DFT results

r2SCAN+D4 run on SbSeCl (R-3m, rhombohedral), two-dimensional structure, thickness of 3 layers finished: directionally averaged hole effective mass (harmonic mean) = 2.149 m₀
MS1 run on indium antimonide-IV (110) (Cmcm, orthorhombic), film thickness 8.7 Å (remark: doubtful: it includes the strain energy of another functional's geometry) finished: surface energy σ = 0.53 J m⁻²
r2SCAN+rVV10 run on rock-salt zinc oxide, substitutional Fe impurity at the Zn site (FeZn), 1 out of 16 (remark: doubtful: the moment doesn't fit the electron count, so bands are partly filled on this k-mesh) finished: net spin magnetic moment per cell = 4.406 μ_B, largest on-site spin moment = 3.735 μ_B
HSE06 run on MgHgS2 (R-3m), (11-20) surface, 5.9 Å film finished: calculated energy gap = 2.85 eV
PBEsol run on KCrC4H4O10 (C2/m, monoclinic) finished: unit-cell parameter a = 6.620 Å, length of lattice vector b = 7.091 Å, c = 10.03 Å
HSE06 run on Pt6NiZn2 (001) (Fmmm, orthorhombic), film thickness 11.7 Å finished: average DOS within approximately ±0.2 eV of the Fermi level = 0.522 states/eV per atom
rVV10 run on Tl2ReBr6 (C2/m, monoclinic), two-dimensional structure, number of layers: 1 (remark: not the ground state) finished: net magnetization = 0.33 μ_B/atom
r2SCAN run on Hf4SnC2Se (P-6m2), (11-20) surface, 8.4 Å film finished: vacuum work function = 3.70 eV